orthorhombic SrZn2O3 (space group Immm) by HLE16 → electron effective mass 0.36 mₑ
monoclinic SrClI (space group C2/m), in the CaClI lattice by rev-vdW-DF2 → electron effective mass 0.63 mₑ
trigonal In3Al3P2As4 (space group P3m1), -1.5% biaxial strain parallel to (0001) by HSE (remark: doubtful) → electron effective mass 0.10 mₑ
cubic PbHfO3 (space group Pm-3m) by HSE → electron effective mass 0.28 mₑ
Mg2SiO4 (space group P-3m1), -2.4% biaxial strain in the (0001) plane, other dimensions held by GGA-PBEsol → electron effective mass 0.41 mₑ
rhombohedral In4AlP4As (space group R3m), +2% biaxial strain parallel to (11-20) by r2SCAN+rVV10 → electron effective mass 0.07 mₑ
MgZn4O5 (space group Immm) by r²SCAN → electron effective mass 0.24 mₑ
tetragonal KHBr2 (space group I4/mcm), applied [001]–[100] shear of +1.5% by optB88-vdW → electron effective mass 0.35 mₑ
CuNiSbS3 (space group P212121), -0.5% biaxial strain in the (001) plane by r²SCAN → electron effective mass 0.57 mₑ
Pb2SSe (space group R3m) by DFT-LDA → electron effective mass 0.25 mₑ
trigonal Ca2PbBr6 (space group P-31m) by PBEsol+D3(BJ) → electron effective mass 1.37 mₑ
triclinic C4H4TlI3N2 (space group P-1), at a pressure of 4 GPa by N12 (remark: doubtful) → electron effective mass 0.87 mₑ
monoclinic Sc3GaAl4N8 (space group Cm), (010) biaxial strain, ε_∥ = +2%, ε_⊥ = 0 by MS-B86bl → electron effective mass 0.32 mₑ
monoclinic Ca2Pd2TeSeO12 (space group C2) by GGA-PBEsol → electron effective mass 2.66 mₑ
tetragonal CSe2 (space group P42/mnm), at a pressure of 6 GPa by HLE17 → electron effective mass 0.74 mₑ
rhombohedral SrB2PbS6 (space group R-3) by GGA-PBEsol → electron effective mass 0.46 mₑ
rhombohedral Na2LiWO3Br3 (space group R3) by r²SCAN → electron effective mass 1.64 mₑ
Pb2TiO4 (space group I4/mmm) by r²SCAN (remark: doubtful) → electron effective mass 0.72 mₑ
Na2SnBr4 (space group Cmmm) by GGA-PBEsol → electron effective mass 0.53 mₑ
ZrMo2O8 (space group P-3m1) by vdW-DF-C09 → electron effective mass 0.78 mₑ
cubic Rb2NaNF6 (space group Fm-3m), in the Cs2NaNF6 lattice by DFT-LDA → electron effective mass 1.41 mₑ
triclinic Zn3HgCd6S2Te8 (space group P1) by r²SCAN → electron effective mass 0.09 mₑ
triclinic C9H3BCl4F2N2 (space group P-1) by r2SCAN+D4 (remark: doubtful) → electron effective mass 3.10 mₑ
Gd2S3-type Y2O3, +1.6% biaxial strain parallel to (001) by GGA-PBEsol → electron effective mass 0.70 mₑ
PbSnZn2Te4 (space group P3m1) by r²SCAN → electron effective mass 0.54 mₑ
cubic Xe (space group Fm-3m), at a pressure of 2 GPa by r2SCAN+D3(BJ) → electron effective mass 0.33 mₑ
Sn4TeS7 (space group P3m1), +3% biaxial strain in the (0001) plane, other dimensions held by DFT-LDA → electron effective mass 0.38 mₑ
triclinic Mg4TiSnO8 (space group P-1), -0.5% biaxial strain parallel to (001) by GGA-PBEsol → electron effective mass 0.90 mₑ
monoclinic BaGe3Te4 (space group Pm), -0.75% biaxial strain parallel to (100) by GLLB-SC → electron effective mass 0.29 mₑ
C10H6S2 (space group P-1) by r²SCAN → electron effective mass 1.68 mₑ
orthorhombic GaSCl (space group Amm2), +1.5% biaxial strain parallel to (001) by rev-vdW-DF2 → electron effective mass 0.31 mₑ
cubic Mg2ScNbO6 (space group Fm-3m) by GGA-PBEsol → electron effective mass 0.27 mₑ